First-principles data

Ti$_{6}$BAs$_{2}$ (P-62m, No. 189) was studied in r2SCAN+rVV10, where its D(E) averaged from about 0.2 eV below to about 0.2 eV above E$_{F}$ equals 0.369 states/eV per atom.